According to WC, TaNbGe (space group I4mm) has a density of states within about 0.2 eV of the Fermi level of 0.533 states/eV per atom and a mean Fermi velocity of 4.783 10⁵ m/s.
According to r2SCAN, trigonal In2Ga2NAs3 (space group P3m1, #156) has a volume of 22.6 Å³ per atom.